SevenNet-0+D3(BJ) (machine-learned potential) gives Ga6AlP6As in R3m (at 3 GPa) an atomic volume of 19.8 Å³ per atom.
AK13 gives Pb2Ge3Se5 in R-3m (remark: doubtful) a directional harmonic mean hole mass ⟨1/mh*⟩⁻¹ of 0.103 m0.
r2SCAN+D3(BJ) gives Ta4MoSe10 in Cm a ΔHf of -0.90 eV per atom.
PBEsol+D3 predicts that MgSnAs2 in Cm has a theoretical Eg of 0.00 eV.
TASK gives Zn3In2Se6 in R3 a directional harmonic mean hole mass ⟨1/mh*⟩⁻¹ of 0.513 m0.
DFT-PBEsol gives VMoCo8 in P4/m an atomic volume of 10.8 Å³ per atom.
vdW-DF predicts that Sr5Ga5Sn in P-6m2 has a N(E) within ~0.4 eV of EF of 0.365 states/eV per atom.
DFT-PBEsol predicts that neptunium(III) bromide in P63/m has a net spin moment of 1.00 μB/atom.
optPBE-vdW predicts that Zr2Mn3Ga in R-3m (at 5 GPa) has a theoretical Eg of 0.00 eV.
DFT-PBEsol predicts that Hf2OsPdP2 in P-4m2 has a lowest optical phonon frequency at Γ (imaginary shown as negative) of 96.09 cm⁻¹.
r2SCAN+rVV10 predicts that Ca4Pd3PtZn2 in C2 has a theoretical Eg of 0.00 eV.
PET-OMat-S (machine-learned potential) gives VIr2Co in Pmmn (remark: without LO-TO splitting) a top zone-centre optical mode of 278 cm⁻¹.
rSCAN predicts that NbPdAg in I4mm (keeping the ZrPdAg lattice) has a theoretical Eg of 0.00 eV.
DFT-PBEsol gives Re5Ga in Cmmm (remark: without LO-TO splitting) a top zone-centre optical mode of 212 cm⁻¹.
GLLB-SC predicts that W2S2SeTe in P3m1 (ε_biax = -3% in the (0001) plane) has a theoretical Eg of 1.31 eV.
LAK predicts that stibivanite (Sb2VO5) in C2/c (FM spin arrangement) has a largest on-site spin moment of 1.053 μB.
OFR2 predicts that ordered Hf0.5Ti0.5Pd2 in P42/mmc (remark: doubtful: it includes the strain energy of another functional's geometry) has a ΔE vs. Cmmm order of -6.436 meV atom⁻¹.
LAK gives Co7Sn in Fm-3m (remark: doubtful) a N(E) within ~0.2 eV of EF of 0.665 states/eV per atom.
DFT-HSE06 gives Ti4Ru6Bi2SbAs in Cm (ε_biax = -1% in the (001) plane) a theoretical Eg of 0.81 eV.
MACE-MPA-0+D3(BJ) (machine-learned potential) gives Ba2Pd2SeS3 in C2 a B0 of 46 GPa.
SevenNet-0 (machine-learned potential) gives V6WRu in P4/mmm an atomic volume of 13.8 Å³ per atom.
PET-MAD-S 1.6 (machine-learned potential) predicts that ScSnF5 in Immm has a lowest optical phonon frequency at Γ (imaginary shown as negative) of -108.2 cm⁻¹.
HISS gives FeCuSi in Cmcm a theoretical Eg of 0.00 eV.
DFT-r2SCAN predicts that MnNiZn6 in I4/mmm (at 12 GPa) has a volumetric strain of -8.125 %.